Computed values

With DFT-r2SCAN, we obtain for orthorhombic Nb₃Fe₄Ge₄ [No. 71] a cell volume per atom of 15 Å³ per atom.